{"compound": "B2 C2 Mg1", "space_group": "#58", "method": "derived from diffusion Monte Carlo on cohesion (with LDA's fixed nodes) and from the RPA on formation and cohesion (on r2SCAN's orbitals)", "cohesive energy missed by the RPA [eV per atom]": 0.35}